At the r²SCAN level, Ag6PAs (P-6m2) shows a density of states N(E) averaged over approximately EF ± 0.2 eV of 0.147 states/eV per atom.

At the PBEsol level, HfSi3C2Ge2 (P3m1) (at 6 GPa) shows a density of states N(E) averaged over approximately EF ± 0.2 eV of 0.398 states/eV per atom.

According to SCAN, Hg4SSeTe2 (Pmm2) (remark: doubtful) has a density of states N(E) averaged over approximately EF ± 0.2 eV of 0.463 states/eV per atom.

At the r²SCAN level, ScNi5 (P6/mmm) (uniaxial [0001] strain of -2.4%) shows a density of states N(E) averaged over approximately EF ± 0.2 eV of 0.766 states/eV per atom, a spin polarisation near the Fermi level of -54.97 % and a largest local spin magnetic moment μ_spin of 0.503 Bohr magnetons.

At the PBE level, LuTiO2S (P4/mmm) shows a density of states N(E) averaged over approximately EF ± 0.2 eV of 0.328 states/eV per atom.

At the PBE level, NbMn2Al (Fm-3m) (on the lattice of VMn2Al) shows a density of states N(E) averaged over approximately EF ± 0.2 eV of 0.726 states/eV per atom, a Fermi velocity averaged over the Fermi surface of 2.530 10⁵ m/s, a spin polarisation near the Fermi level of -86.84 % and a largest local spin magnetic moment μ_spin of 1.097 Bohr magnetons.

According to r²SCAN, Mn2AuAl (Pmmm) has a density of states N(E) averaged over approximately EF ± 0.2 eV of 0.603 states/eV per atom, a Fermi velocity averaged over the Fermi surface of 3.853 10⁵ m/s, a spin polarisation near the Fermi level of -45.80 % and a largest local spin magnetic moment μ_spin of 3.557 Bohr magnetons.

According to LDA, ordered W0.75Mo0.25 (Pm-3m) has a density of states N(E) averaged over approximately EF ± 0.2 eV of 1.151 states/eV per atom and a Fermi velocity averaged over the Fermi surface of 4.314 10⁵ m/s.